Computed values

Task: estimate the HSE result for a pair made of Al replacing Y and N replacing O in cubic yttrium oxide (charge 0, spin 1/2, on the Y site with 6 O at a mean 2.28 Å, about C1 symmetry, nucleus: Y with 5 O at 2.17 to 2.36 Å and 1 N at 2.56 Å, 2.56 Å from the atom with the most spin) (remark: the isotropic part lacks core polarization).
Answer: isotropic ⁸⁹Y hyperfine coupling a -12.5 MHz and axial ⁸⁹Y hyperfine coupling b (A∥ = a + 2b) -3.72 MHz